Calculated properties

When W diffusion by exchange with a vacancy in ditantalum carbide (Ta2C) in P-3m1 (on the Ta sublattice, in a pair with one Ta vacancy) is calculated with optB86b-vdW on r2SCAN geometries (remark: not checked against measurements; activation energies built on it missed their lab check), the activation energy for migration within the (001) plane is 3.72 eV, the upper bound on the barrier to 3D long-range migration, Em is 4.02 eV and the peak energy of the highest impurity–vacancy exchange step, measured from the most strongly bound impurity–vacancy pair is 3.72 eV. When H hopping between interstitial positions in rutile stannic oxide in P4_2/mnm (path: the lowest for long-range travel along one line, charge +1) is calculated with HSE06 (remark: not checked against measurements), the activation barrier for hopping is 0.79 eV, the volume of migration, defined as +∂Em/∂p is -0.7 Å³, the strain derivative of the migration barrier for biaxial strain in the (001) plane (tensile positive) is 6 meV/%, the min. dE_m/dε over orientations (uniaxial stress ∥ [100], tensile ε > 0) is -20 meV/% and the maximum strain derivative of the migration barrier over orientations, uniaxial stress along [100] (tensile strain positive) is 23 meV/%. When Si migration by the vacancy mechanism in RuAl in Pm-3m (on Al's site, paired with a vacancy of Al) is calculated with r²SCAN (remark: not checked against measurements; a structure wasn't relaxed in its final electronic state; an upper bound; activation energies built on it missed their lab check), the activation energy for migration in three dimensions is 3.27 eV and the peak energy of the highest impurity–vacancy exchange step, measured from the most strongly bound impurity–vacancy pair is 2.86 eV. We ran optB86b-vdW on r2SCAN geometries on Si hopping between interstitial positions in tungsten monocarbide (WC) in P-6m2 (remark: not checked against measurements) and found that its activation energy for migration within the (001) plane is 2.55 eV, its upper bound on the barrier to 3D long-range migration, Em is 5.67 eV and its dissolution energy of Si at the rate-limiting saddle point (reference: bulk silicon) is 8.22 eV. When the Al vacancy on Al-terminated D022 Al3Nb(110) (ideal cut, lowest-energy termination) is calculated with PBEsol (remark: the same calculation in r2SCAN missed its lab check on pure metals' adatoms), the migration energy Em for motion along [-110] is 0.70 eV, the Q∥ (E_f + Em) for diffusion parallel to [-110], stoichiometric crystal at 300 °C is 2.05 eV, the barrier height for migration crosswise to [-110] is 1.13 eV and the Ea of diffusion ⊥ [-110], formation energy included, stoichiometric crystal at 300 °C is 2.48 eV. When As migration by the interstitial mechanism in 4H-SiC in P63mc (path: the lowest for long-range travel within one plane, charge +1) is calculated with PBEsol (remark: a change of spin could lower the barrier; not checked against measurements), the activation barrier for hopping is 2.47 eV. We ran PBEsol on V_Zn-mediated Ca_Zn diffusion in zinc(II) oxide (ZnO) (path: the lowest for long-range travel within one plane, charge -2) (remark: not checked against measurements) and found that its activation barrier for hopping is 1.12 eV. We ran PBEsol on Zr hopping between interstitial positions in alpha-aluminium oxide in R-3c (path: the lowest for long-range travel along one line, charge +2) (remark: not checked against measurements) and found that its activation barrier for hopping is 2.64 eV. We ran PBEsol on an adsorbed Ru atom on Si-terminated RuSi(111) (CsCl type) (ideal surface with the energetically preferred termination) (remark: the same calculation in r2SCAN missed its lab check on pure metals' adatoms; this ideal face wouldn't be stable in equilibrium) and found that its saddle-point energy for migration relative to the initial site is 2.30 eV and its Arrhenius activation energy for diffusion (formation + migration), stoichiometric material at 300 °C is 3.48 eV. When F migration by the interstitial mechanism in hcp Ru in P63/mmc (path: the lowest for long-range travel along one line) is calculated with r²SCAN, the activation barrier for hopping is 0.56 eV. We ran PBEsol on diffusion of the Co self-interstitial along the coincidence interface of B20 CoSi(001) with Ti-terminated TiN(111) (matched at 6:15 surface cells, rotated by 0°, TiN strained by 1.5% and -2.4%) (remark: the same calculation in r2SCAN missed its lab check; an idealized interface; the defect's lowest form includes an antisite, and might come apart; not relaxed in its magnetic state; the interface was relaxed in a higher electronic state) and found that its ΔEm ([100]) is 1.78 eV, its ΔEm ([010]) is 1.78 eV, its lowest-direction migration energy relative to bulk is 0.49 eV and its migration barrier in the easiest direction minus the bulk's, plus the segregation energy is -2.80 eV. We ran r²SCAN on Mn migration by the interstitial mechanism in HfN in Fm-3m (remark: not checked against measurements) and found that its activation energy for migration in three dimensions is 0.58 eV and its dissolution energy of Mn at the rate-limiting saddle point (reference: bulk manganese) is 8.42 eV. When Pd migration by the vacancy mechanism in CuAl2 in I4/mcm (on Al's site, paired with a vacancy of Al) is calculated with RPBE on r2SCAN geometries (remark: not checked against measurements; activation energies built on it missed their lab check), the migration barrier Em (∥ [001]) is 0.66 eV, the upper bound on the barrier to 3D long-range migration, Em is 0.72 eV and the peak energy of the highest impurity–vacancy exchange step, measured from the most strongly bound impurity–vacancy pair is 0.72 eV. When Cu hopping between interstitial positions in molybdenum hemicarbide (Mo2C) in Pbcn (setting with a shortest and b longest) is calculated with optB86b-vdW on r2SCAN geometries (remark: not checked against measurements), the migration barrier Em (∥ [001]) is 1.53 eV, the activation energy for migration in three dimensions is 2.27 eV and the dissolution energy of Cu at the rate-limiting saddle point (reference: bulk copper) is 5.31 eV. We ran r²SCAN on He migration by the interstitial mechanism in fluorite-type CoSi2 in Fm-3m (path: the lowest for long-range travel) (remark: not checked against measurements) and found that its activation barrier for hopping is 3.20 eV, its volume of migration, defined as +∂Em/∂p is 7.2 Å³, its biaxial strain sensitivity of the activation energy for migration, (001) plane, tension positive, signed minimum over orientations is -82 meV/%, its rate of change of the diffusion barrier with equibiaxial tensile strain in the (001) plane, highest value over orientations is -65 meV/%, its min. dE_m/dε over orientations (uniaxial stress ∥ [100], tensile ε > 0) is -26 meV/% and its maximum strain derivative of the migration barrier over orientations, uniaxial stress along [100] (tensile strain positive) is -15 meV/%. We ran RPBE on V_Co-mediated Ge_Co diffusion in hcp cobalt metal (path: the lowest for long-range travel) and found that its activation barrier for hopping is 0.94 eV. We ran PBEsol on the Si adatom on Si-terminated FeB-type TiSi(110) (top atoms shifted to the lowest form found in the cut's own cell) (remark: the same calculation in r2SCAN missed its lab check on pure metals' adatoms; a lower path may exist; uses lower magnetic states in which it wasn't relaxed; this form of the face wouldn't be stable in equilibrium) and found that its barrier height for migration crosswise to [001] is 1.46 eV and its Ea of diffusion ⊥ [001], formation energy included, stoichiometric crystal at 300 °C is 1.82 eV. We ran r²SCAN on Ru hopping between interstitial positions in niobium mononitride (NbN) in P-6m2 (remark: not checked against measurements) and found that its activation energy for migration within the (001) plane is 1.74 eV, its activation energy for migration in three dimensions is 2.40 eV and its dissolution energy of Ru at the rate-limiting saddle point (reference: bulk ruthenium) is 12.22 eV. When the Pd adatom on Pd/Si-terminated Fe2P-type Pd2Si(10-10) (ideal cut, lowest-energy termination) is calculated with RPBE (remark: the same calculation in r2SCAN missed its lab check on pure metals' adatoms; a lower path may exist; the crystal distorts easily, so it may depend on the cell), the barrier height for migration crosswise to [001] is 1.60 eV and the Ea of diffusion ⊥ [001], formation energy included, stoichiometric crystal at 300 °C is 1.75 eV. We ran PBEsol on r2SCAN geometries on Al hopping between interstitial positions in titanium silicocarbide (Ti3SiC2) in P6_3/mmc (remark: not checked against measurements; a lower, disordered structure isn't counted) and found that its activation energy for migration within the (001) plane is 0.11 eV, its upper bound on the barrier to 3D long-range migration, Em is 7.86 eV and its dissolution energy of Al at the rate-limiting saddle point (reference: bulk aluminum) is 1.64 eV. When Ag hopping between interstitial positions in Ta4N5 in I4/m is calculated with PBEsol on r2SCAN geometries (remark: not checked against measurements; a lower path may be missing), the migration barrier Em (∥ [001]) is 4.45 eV, the upper bound on the barrier to 3D long-range migration, Em is 4.84 eV and the dissolution energy of Ag at the rate-limiting saddle point (reference: bulk silver) is 8.82 eV. We ran r²SCAN on interstitial Si in CaSi2 in R-3m (remark: this method missed its lab check on diffusion in compounds) and found that its migration barrier in the basal plane is 0.10 eV and its Q⊥c (formation plus migration), stoichiometric crystal at 300 °C is 2.51 eV. When diffusion of the Si self-interstitial along the (103)[010] symmetric tilt grain boundary in C11b WSi2 is calculated with r²SCAN (remark: not checked against measurements), the ΔEm ([010]) is 0.49 eV, the ΔEm ([-301]) is 2.15 eV, the lowest-direction migration energy relative to bulk is 0.05 eV and the migration barrier in the easiest direction minus the bulk's, plus the segregation energy is -1.66 eV. We ran r²SCAN on Cu diffusion by exchange with a vacancy in niobium subnitride (Nb2N) in P-31m (on the Nb sublattice, in a pair with one Nb vacancy) (remark: not checked against measurements; activation energies built on it missed their lab check) and found that its activation energy for migration within the (001) plane is 2.80 eV, its upper bound on the barrier to 3D long-range migration, Em is 3.15 eV and its peak energy of the highest impurity–vacancy exchange step, measured from the most strongly bound impurity–vacancy pair is 2.80 eV.